DFT results

[r2SCAN+rVV10] Li3Ga2C3 (space group P-3m1): calculated band gap = 0.0 eV
[HSEsol] Cs15NaPd8I16Cl32 (space group C2): volume = 33 Å³ per atom
[r²SCAN] Na4Mg4CoBi3 (space group C2/m), (001) surface (remark: on (001), next to Co): barrier to splitting gaseous CH4 in r2SCAN = 0.65 eV, barrier to splitting adsorbed CH4 in r2SCAN = 0.74 eV, transition-state energy for splitting CH4 in r2SCAN = 0.65 eV
[r²SCAN] CrVO4-type GaPO4 (space group Cmcm): formation energy = -2.3 eV per atom [lab value: GaPO4 (trigonal, P3121): formation enthalpy -1413 kJ/mol]
[r2SCAN+rVV10] Li5MgNaTe4 (space group Cmcm): bulk modulus = 26 GPa
[r²SCAN] Co3Fe4Si (space group R-3m): bulk modulus = 199 GPa
[r²SCAN] Gd4O4Se4V (space group C2/m) (remark: the magnetic order is undecided): net magnetic moment = 0.1 μB per atom
[r²SCAN] Li2CuAsS4 (space group I-4): electronic permittivity by r2SCAN = 6.09
[PBEsol] Al2Co3Sc3Te (space group P4/nmm): shear modulus = 49 GPa, Young's modulus = 128 GPa
[r2SCAN+rVV10] Ba2O10 (space group C2/m) (remark: the magnetic order is undecided): net magnetic moment = 0.2 μB per atom
[r²SCAN] (20-1)-oriented BaFGd7O15Sc8 surface (space group Cm), differently terminated (remark: may be polar): surface energy = 0.8 J/m²
[r²SCAN] Nb2PSe2 (space group P21/m): shear modulus = 55 GPa, Young's modulus = 135 GPa
[r²SCAN] Ag3I6Sc (space group P31m): shear modulus = 3 GPa, Young's modulus = 8 GPa
[r2SCAN+U] MgNi2O4 (space group Pmma): volume = 10 Å³ per atom
[r2SCAN+U] spinel ZnFe2O4 (space group Fd-3m): calculated band gap = 1.9 eV [lab value: band gap 1.9 eV (approximate value)]
[r2SCAN+rVV10, against HSE06's band edges] AgAs2In3S2 (space group P-4m2), hydrogen interstitial: formation energy of interstitial H⁺ at the valence-band top = 0.56 eV